Simulation summary

We ran r²SCAN+rVV10 on a two-dimensional structure of GeO (space group No. 31) (number of layers: 1) and found that its cleavage energy is 0.4 J/m².
When Al$_{2}$Ga$_{2}$NPAs$_{2}$ (space group No. 5) is calculated with r²SCAN0, the calculated band gap is 2.1 eV.
When a (101)-oriented surface of ScTi$_{4}$In$_{5}$ (space group No. 123) (11.9 Å thick film) is calculated with DFT-r2SCAN (remark: doubtful), the density of states within about 0.2 eV of the Fermi level is 0.527 states/eV per atom, the spin polarisation near the Fermi level is -3.55 % and the largest spin moment on one atom is 1.454 μB.
When Ba$_{3}$Sn$_{8}$Bi (space group No. 156) is calculated with DFT-r2SCAN, the formation energy is -0.4 eV per atom.
When neutral V$_{Ru}$ in RuFe$_{2}$Ga (space group No. 216) (calculated in a cell of 32 atoms) is calculated with WC, the density of states within about 0.4 eV of the Fermi level is 1.037 states/eV per atom, the spin polarisation near the Fermi level is -7.59 %, the net spin moment of the cell is 40.4 μB and the largest spin moment on one atom is 2.679 μB.
When a neutral Pt vacancy in BaPtBi (space group P-6m2) (24-atom cell) is calculated with r²SCAN+D3(BJ)-ATM+SOC (remark: doubtful), the density of states within about 0.4 eV of the Fermi level is 0.605 states/eV per atom.
When neutral H$_{i}$ in Mo$_{2}$V$_{2}$Se$_{7}$Te (space group No. 8) (calculated in a cell of 24 atoms) is calculated with vdW-DF2, the density of states within about 0.4 eV of the Fermi level is 0.234 states/eV per atom, the spin polarisation near the Fermi level is -15.25 %, the net spin moment of the cell is 2.748 μB and the largest spin moment on one atom is 0.854 μB.
When Ga$_{Al}$ (site 1 of 3) in Sr$_{4}$CaAl$_{9}$ (space group No. 166) (11.1% Ga substitution) is calculated with optB88-vdW, the density of states within about 0.4 eV of the Fermi level is 0.462 states/eV per atom.